Computed values

Q: What does ωB97X-D3(BJ) give for gaseous B(NCO)3⁻ (doublet, anion of: tris(isocyanato)borane)?
A: The net Hirshfeld charge on the B atom is 0.14 e, the Hirshfeld charge on each isocyanato ligand is -0.38 e, the Hirshfeld spin population on the B atom is 0.49 and the Hirshfeld spin population on each isocyanato ligand is 0.17.

Q: What does ωB97X-D3(BJ) give for gaseous BF3(PMe3)⁺ (doublet, in loosely held pieces, cation of: trifluoro(trimethylphosphine)boron)?
A: The net Hirshfeld charge on the B atom is 0.44 e, the min. signed Hirshfeld charge on one F atom is -0.14 e, the maximum F partial atomic charge (Hirshfeld) is -0.12 e, the Hirshfeld spin population on the B atom is 0.01, the lowest Hirshfeld spin population on a single F atom is 0.00 and the maximum Hirshfeld net spin (α − β) at any one fluorine centre is 0.01.

Task: estimate the ωB97X-D3(BJ) result for gaseous BEt2Cl⁺ (doublet, cation of: chlorodiethylborane).
Answer: net Hirshfeld charge on the B atom 0.26 e, Hirshfeld charge on each ethyl group 0.31 e, net Hirshfeld charge on the Cl atom 0.12 e, Hirshfeld spin population on the B atom 0.17, Hirshfeld spin population on each ethyl ligand 0.37 and Hirshfeld spin population on the Cl atom 0.09

Q: What does ωB97X-D3(BJ) give for gaseous B(CF3)Cl2⁺ (doublet, cation of: dichloro(trifluoromethyl)borane)?
A: The net Hirshfeld charge on the B atom is 0.26 e, the net charge on the trifluoromethyl ligand from Hirshfeld population analysis is 0.36 e, the Hirshfeld charge per Cl atom is 0.19 e, the Hirshfeld spin population on the B atom is 0.15, the net spin population on the trifluoromethyl moiety from Hirshfeld partitioning is 0.63 and the Hirshfeld spin on each Cl is 0.11.